wurtzite gallium(III) nitride, interstitial Rh, charge +2, spin 1/2, about Cs symmetry, nucleus: Ga with 4 N at 1.93 to 2.01 Å, 4.14 Å from the atom with the most spin, mean of 2 alike by r2SCAN on HSE06 geometries => ⁶⁹Ga quadrupole coupling constant 25.2 MHz, ∫(ρ↑ − ρ↓) dV over the atom's Voronoi cell 0.004 electrons
beta-gallia, Be at the Ga position neighboring the O vacancy, charge 0, spin 1/2, on the Ga site with 4 O at a mean 1.84 Å and the O site with 3 Ga at a mean 1.91 Å, about Cs symmetry, nucleus: Ga with 6 O at 1.93 to 2.12 Å, 3.08 Å from the atom with the most spin, mean of 2 alike by r2SCAN on HSE06 geometries (remark: this charge is never the stable one) => ⁶⁹Ga quadrupole coupling constant 11.3 MHz, ∫(ρ↑ − ρ↓) dV over the atom's Voronoi cell 0.004 electrons